wurtzite AlN [P63mc], O on N's site next to Zr on Al's site, charge 0, spin 1, about Cs symmetry, nucleus: Al with 3 N at 1.88 to 1.93 Å and 1 O at 1.97 Å, 2.76 Å from the atom with the most spin by HSE (remark: the ground state is unsure; the isotropic part lacks core polarization) → smallest-magnitude principal value of the ²⁷Al hyperfine tensor 18.4 MHz, ²⁷Al principal hyperfine constant Aii (middle in magnitude) 23.6 MHz, largest-magnitude principal value of the ²⁷Al hyperfine tensor 34.8 MHz